addition of H⁺ and NO₃⁻ to [Pt(OH)₄(H₂O)₂](aq) with loss of H₂O to produce [Pt(NO₃)(OH)₃(H₂O)₂](aq), ligand, in any protonation state: nitrate by r²SCAN-D4/SMD//B3LYP-D4 with 12 explicit outer waters (remark: not checked against measurements, and ωB97M-V/SMD's mean absolute error on binding constants is 2.5 log units) => log_10 K (25 °C) 2.6
reaction of [Hf(OH)₄(H₂O)₂] with C₆H₁₃NO₄ in water to give [Hf(C₆H₁₀NO₄)(OH)(H₂O)₂] and 3 H₂O, ligand, in any protonation state: bicinate by ωB97M-V/C-PCM//B3LYP-D4 with no outer waters (remark: not checked against measurements, and ωB97M-V/SMD's mean absolute error on binding constants is 9.3 log units) => log_10 K (25 °C) 11.2